DFT results

- fluorite-type gold dialuminide, Mg substitutional on Al, substituted fraction x = 1/32: PET-OMat-S (machine-learned potential) ΔE$_{sub}$ 0.02 eV